r²SCAN with HSE06 band edges gives a V_Lu center in scheelite LuNbO4 (I4_1/a, #88) (optimal growth conditions for forming the defect) (remark: further charges may be stable) a formation energy with Fermi level in mid gap of 1.81 eV.
r²SCAN with HSE06 band edges gives a F_O center in yttrium bismuth oxide (Y3BiO7) (P-1, #2) (Wyckoff 2i, x = 0.45, y = 0.36, z = 0.66, at equilibrium with the decomposition phases) a formation energy with Fermi level at valence band top (charge +1) of -1.69 eV.
r²SCAN predicts that a (1-10)-oriented surface of BaCa(O2)2 (P-1, #2) (O-terminated, with BaCaO2 beneath, from the bulk band edges) has an electron affinity of 0.7 eV.
r²SCAN predicts that a (103)-oriented surface of Mg-Ag compound Mg4Ag3 (I4/mmm, #139) (terminated by half a plane of Ag, with Mg, Mg, Ag and Ag beneath) has a tensile surface stress averaged over directions of 1.3 N/m.
r²SCAN with HSE06 band edges predicts that Sc vacancy in Ba2ScSbO6 (Fm-3m) (in the growth that favours it most) (remark: further charges may be stable) has a formation energy with Fermi level at valence band top (charge +2) of 2.80 eV, a formation energy with Fermi level at valence band top (charge +1) of 3.68 eV, a formation energy with Fermi level at valence band top (charge 0) of 4.93 eV, a formation energy with Fermi level at valence band top (charge -2) of 6.93 eV and a formation energy with Fermi level at valence band top (charge -3) of 8.16 eV.
r²SCAN with HSE06 band edges gives an O_Se center in wurtzite BeSe a zero phonon line (hole capture at charge -2) of 2.94 eV, a relaxation energy (hole capture at charge -2) of 1.05 eV, an emission peak if radiative (hole capture at charge -2) of 1.89 eV and an emission width at 300 K (hole capture at charge -2) of 0.62 eV.
r²SCAN+rVV10 predicts that the (100) surface of K2OsCOBr5 (Pnma) (ending in O over Br, C and OsBr2) has a surface energy of 0.1 J/m2.
r²SCAN+rVV10 predicts that the (210) surface of SrGaAlTe4 (P4/nbm) (ending in Te over Sr (out of SrGaAl), Te, Te, GaAl (out of SrGaAl) and Te) has a tensile surface stress averaged over directions of 0.2 N/m.
r²SCAN predicts that a (10-10)-oriented surface of Eu(ClO4)3 (P6_3/m, #176) (terminated by half a plane of O, with half a plane of O and Cl beneath, from the bulk band edges) has an electron affinity of 8.7 eV.
r²SCAN gives a (210)-oriented surface of Y-Pd-Zn compound YPdZn (Pnma, #62) (Pd-terminated, with Y beneath) a work function of 3.7 eV.
r²SCAN gives the (100) surface of Ba3Er2Cu2PtO10 (C2/m) (ending in ErO2 over O, from the bulk band edges) (remark: 4f levels left out) an ionization energy of 3.5 eV.
r²SCAN with HSE06 band edges gives Ti2Rh2SbAs (Pm) a p type limit above valence band of -0.21 eV and a n type limit below conduction band of 0.19 eV.
HSE gives the (130) surface of LuAlO3 (Imma) (ending in half a plane of LuO over O, from the bulk band edges) an electron affinity of 0.8 eV.
HSE gives Ti on Si's site next to a vacancy of Si in 4H-SiC (P63mc) (remark: Ti_Si–v_Si(+1) can rearrange into a lower defect; Ti_Si–v_Si(0) can rearrange into a lower defect; Ti_Si–v_Si can rearrange into a lower defect) a transition level above valence band (+1/0) of 0.02 eV and a transition level below conduction band (+1/0) of 3.12 eV.
r²SCAN with HSE06 band edges predicts that a N_O center in strontium tin oxide (Sr6SnO8) (Fm-3m, #225) (crystallographic site 24e at (0.21, 0, 0), synthesis conditions most favoring the defect) (remark: further charges may be stable) has a formation energy with Fermi level in mid gap of 2.98 eV.
r²SCAN+rVV10 gives the (101) surface of Cu2GaAlTe4 (I-42m) (ending in Ga over Te) a work function of 5.0 eV.
r²SCAN with HSE06 band edges predicts that a Li_Ga center in cubic GaAs (optimal growth conditions for forming the defect) (remark: further charges may be stable) has a formation energy with Fermi level at valence band top (charge 0) of 2.20 eV, a formation energy with Fermi level at valence band top (charge -1) of 2.23 eV and a formation energy with Fermi level at valence band top (charge -2) of 2.35 eV.
HSE predicts that the C_O-N_O associate in monoclinic HfO2 (P2_1/c, #14) (remark: a level of C_O–N_O may be missing) has a metastable transition level above valence band (+4/+3) of 1.02 eV, a metastable transition level below conduction band (+4/+3) of 4.66 eV, a metastable transition level above valence band (+1/0) of 3.75 eV, a metastable transition level below conduction band (+1/0) of 1.94 eV, a metastable transition level above valence band (0/-1) of 3.64 eV and a metastable transition level below conduction band (0/-1) of 2.05 eV.
DD-RSH-CAM predicts that S on Cd's site in CdS (P63mc) (site 2b at 1/3 2/3 0.25) has a transition level above valence band (-1/-2) of 2.50 eV and a transition level below conduction band (-1/-2) of 0.28 eV.
HSE gives a (211)-oriented surface of cubic K2Sn2O3 (terminated by KSn (out of KSnO), with 2 O beneath, from the bulk band edges) an ionization energy of 3.5 eV.
r²SCAN+U predicts that the (001) surface of Th2S3-type Ti2O3 (Pnma) (ending in TiO over O) has an outer atoms move out from slab middle (Ti) of -0.14 Å and an outer atoms move out from slab middle (O) of 0.04 Å.
r²SCAN with HSE06 band edges predicts that O on P's site in SrP2 (P21/c) (site 4e at 0.29 0.63 0.93) (remark: further charges may be stable) has a transition level above valence band (+1/-1) of 0.66 eV and a transition level below conduction band (+1/-1) of 0.79 eV.
r²SCAN predicts that a (010)-oriented surface of arsenopyrite-type RuAsS (AsS-terminated, with 2 Ru beneath, from the bulk band edges) has an electron affinity of 4.4 eV.
r²SCAN+rVV10 gives thallium niobium oxide (TlNbO3) (R-3, #148) a calculated layer band gap of 3.72 eV, a calculated layer least direct gap of 3.94 eV and a calculated layer band gap with spin-orbit coupling of 3.68 eV.
r²SCAN+rVV10 predicts that the Ba-Sr-Pd compound BaSr3Pd2 (C2/m, #12) has a nearest neighbours (Pd–Pd) of 2.90 Å, a nearest neighbours (Sr–Pd) of 3.08 Å and a nearest neighbours (Ba–Pd) of 3.15 Å.
HSE gives a Ba_Sc center in Ba2ScO3F (I4mm, #107) (remark: further charges may be stable) a transition level above valence band (0/-1) of 1.03 eV and a transition level below conduction band (0/-1) of 4.01 eV.
r²SCAN+rVV10 gives a (110)-oriented surface of NaCl-type CaTe (CaTe-terminated, with CaTe beneath) an outer atoms move out from slab middle (Ca) of -0.22 Å and an outer atoms move out from slab middle (Te) of 0.09 Å.
r²SCAN+rVV10 predicts that LaNI (C2/m, #12) has a formation energy of -1.6 eV/atom.
r²SCAN+rVV10 with HSE06 band edges predicts that a Mg_Pr center in cesium praseodymium promethium sulfide (Cs3Pr2PmS6) (C2/m, #12) (optimal growth conditions for forming the defect) (remark: further charges may be stable) has a formation energy with Fermi level in mid gap of 1.04 eV.
r²SCAN with HSE06 band edges gives a V_Ga center in chalcopyrite GaAlP2 (optimal growth conditions for forming the defect) (remark: further charges may be stable) a formation energy with Fermi level at valence band top (charge +3) of 1.50 eV, a formation energy with Fermi level at valence band top (charge +2) of 2.13 eV, a formation energy with Fermi level at valence band top (charge +1) of 2.62 eV, a formation energy with Fermi level at valence band top (charge 0) of 4.14 eV, a formation energy with Fermi level at valence band top (charge -1) of 4.68 eV and a formation energy with Fermi level at valence band top (charge -2) of 5.84 eV.
r²SCAN predicts that a (311)-oriented surface of tungsten nitride (WN2) (Fd-3m, #227) (terminated by half a plane of N, with W beneath, from the bulk band edges) has an ionization energy of 5.6 eV.
r²SCAN gives the (001) surface of Ba2MgGa3Al4 (P-4m2) (ending in Ba over Ga) a work function of 2.1 eV.